Compound, Symmetry, Case, Method, Result
ZrTiSbP, "P6_3mc, no. 186", -, r²SCAN, C_abs/V of a small sphere in water (400–700 nm) 12 μm²/μm³; C_abs/V of a small sphere in water (700–1350 nm) 5.7 μm²/μm³
NaYUS4, "Imma, no. 74", -, r2SCAN+rVV10, formation energy -1.94 eV/atom
Rb2Li2P2S6, "C2/m, no. 12", -, r2SCAN+rVV10, number of electrons in occupied 4p states per Rb atom 6.0; mean energy of the filled rubidium 4p states measured from the valence band edge -10.10 eV; number of electrons in occupied 3p states per P atom 2.9; number of electrons in occupied 3p states per S atom 4.8; mean energy of the filled sulfur 3p states measured from the valence band edge -2.03 eV
Mn5Nb(PO4)6, "P1, no. 1", -, r2SCAN+U, electron effective mass m_n* (density of states) 3.9 m₀; effective DOS N_c (T = 300 K) 1.9e+20 cm⁻³; energy difference from the first conduction band to the next with the same spin 0.39 eV; energy separation to the opposite-spin conduction band minimum 0.06 eV; hole eff. mass 3.4 m₀; hole DOS mass m_dh 2.2 m₀
Zr5Ru6Al, Immm, -, r²SCAN, interband imaginary permittivity ε″ at 0.5 eV 23; interband imaginary permittivity ε″ at 0.75 eV 22; interband imaginary permittivity ε″ at 1 eV 20; interband imaginary permittivity ε″ at 1.25 eV 27; interband imaginary permittivity ε″ at 1.5 eV 30; interband imaginary permittivity ε″ at 2 eV 21
CoSb3(PO4)6, P1, -, r2SCAN+U, P–O nearest-neighbor distance 1.48 Å; Co–O nearest-neighbor distance 1.91 Å; Sb–O nearest-neighbor distance 1.95 Å
Mn4ZnSnC2, "P-6m2, no. 187", -, r²SCAN, Mn–C nearest-neighbor distance 2.00 Å; Mn–Zn nearest-neighbor distance 2.71 Å; Mn–Sn nearest-neighbor distance 2.90 Å
Cs2PdI3Br, "Amm2, no. 38", -, r2SCAN+rVV10, "c-axis hole mass m_h,c 0.97 m₀; effective mass of holes in the b direction 1.0 m₀; a-axis hole effective mass 7.3 m₀"
Rh4Zn2InSn, "P4/mmm, no. 123", -, r²SCAN, average net Bader charge per Rh atom -0.63 e; average net Bader charge per Zn atom 0.49 e; average net Bader charge per In atom 0.72 e; average net Bader charge per Sn atom 0.80 e
Rh3PdSi2, Pmc21, -, r²SCAN, reflectance at a wavelength of 450 nm 48 %; reflectance at a wavelength of 550 nm 54 %; reflectance at a wavelength of 633 nm 53 %; reflectance at a wavelength of 650 nm 53 %
ScSeCl, "Pmmn, no. 59", -, r2SCAN+rVV10, E_hull 13 meV/atom; E_coh 4.94 eV/atom; D_calc 3.58 g/cc
K3InBr4, "I4/mmm, no. 139", -, r2SCAN+rVV10 shifted to the HSE06 gap, "direct absorption edge (α = 1 μm⁻¹) 3.00 eV; theoretical offset of the absorption onset above the band gap 0.02 eV; direct absorption edge (α = 10 μm⁻¹) 3.20 eV; α_direct at λ = 589 nm 0.00 per μm; ideal solar cell efficiency η (thickness L = 0.5 μm, direct absorption) 4.5 %"
Na6AmO6, "R-3, no. 148", -, HSE, theoretical E_g 2.38 eV
Mn2NiGe, "P4/mmm, no. 123", -, r²SCAN, magnetization M 0.00 μB/atom
yttrium(III) telluride (Y2Te3), "C2/c, no. 15", -, r2SCAN+rVV10 shifted to the HSE06 gap, "theoretical offset of the absorption onset above the band gap 0.67 eV; direct absorption edge (α = 10 μm⁻¹) 2.30 eV; α_direct at λ = 589 nm 2.0 per μm; ideal solar cell efficiency η (thickness L = 0.5 μm, direct absorption) 15.3 %"
Ti2Pd3Sb, "C2/m, no. 12", 121Sb Mössbauer spectrum, r²SCAN, antimony isomer shift referenced to InSb 1.94 mm/s; signed quadrupole coupling constant (QCC) of Sb -9.80 mm/s; electric field gradient (EFG) V_zz at antimony nuclei 22.3 ×10²¹ V/m²; EFG asymmetry parameter η at the Sb site 0.20